Q: What does GGA-PBE give for neutral Cu_i in α-CuInSe2 (32-atom cell, from the pure elements)?
A: The defect formation enthalpy ΔH_f is 1.6 eV.

Q: What does GGA-PBEsol give for a two-dimensional crystal of BiSb3Te6?
A: The E_vac − E_VBM is 5.1 eV.

Q: What does GGA-PBEsol give for the (110) surface of Fe2PtPd in Pmmm (4.3 Å film)?
A: The magnetic moment is 1.7 Bohr magnetons per atom.

When H4NBr (solid, Pm-3m) is measured, the formation enthalpy is -270 kJ/mol (298 K).
Task: estimate the PBE+D3 result for delta-H4NBr.
Answer: formation energy per atom -0.7 eV/atom

Task: estimate the SevenNet-0+D3(BJ) (machine-learned potential) result for a neutral Zn vacancy in Mg3ZnO4 in Pm-3m (32-atom cell, from the pure elements).
Answer: defect formation enthalpy ΔH_f 4.5 eV

Task: estimate the GGA-PBEsol result for the (100) surface of tetragonal BaRh2AsP in I4mm, no. 107 (7.9 Å film).
Answer: mean density of states in a window of roughly ±0.2 eV centred on E_F 0.348 states/eV per atom

Q: What does r²SCAN give for triclinic Hf2ZrNb2S10 in P1, no. 1?
A: The mean density of states in a window of roughly ±0.4 eV centred on E_F is 0.297 states/eV per atom.

Q: What does DFT-LDA give for monoclinic ordered GeS0.5Se0.25Te0.25 in Pm, no. 6?
A: The formation energy per atom is -0.2 eV/atom.

As measured, TiO2 (rutile, P42/mnm) has a mean surface energy of 2.2 J/m² (calorimetry).
Task: estimate the rigid-ion Morse (force field) result for the (100) surface of bronze-phase TiO2 (5.9 Å film).
Answer: specific surface energy 1.0 J m-2

Task: estimate the DFT-LDA result for rhombohedral GeSb2STe3 in R3m, no. 160.
Answer: elastic stiffness coefficient c44 40.86 GPa and isotropic Poisson ratio (VRH) 0.248

Task: estimate the GGA-PBE result for a (110) film of InSb (about 9 Å thick, with Bi for the outermost Sb).
Answer: calculated direct band gap 0.557 eV

Q: What does HSE06+D3(BJ) give for the (11-20) surface of BaAgAs in P63/mmc (4.6 Å film)?
A: The E_vac − E_VBM is 3.7 eV.

Task: estimate the DFT-LDA result for the (110) surface of tetragonal ordered Sc0.5Al0.5N in P4/mmm, no. 123 (10.7 Å film) (remark: doubtful: it includes the strain energy of another functional's geometry).
Answer: specific surface energy 1.3 J m-2

Task: estimate the r²SCAN result for monoclinic ordered Cd0.5Mg0.375Zn0.125Se0.375Te0.625 in Pm, no. 6.
Answer: cell volume per atom 31 Å3/atom

Task: estimate the SevenNet-0 (machine-learned potential) result for the (110) surface of B1 CeS (10.1 Å film).
Answer: specific surface energy 1.0 J m-2

Q: What does r2SCAN+rVV10 give for a two-dimensional crystal of monoclinic ordered WS1.5Se0.5 in Cm, no. 8 (3 layers) (remark: doubtful: it includes the strain energy of another functional's geometry)?
A: The cleaving energy is 0.4 J m-2.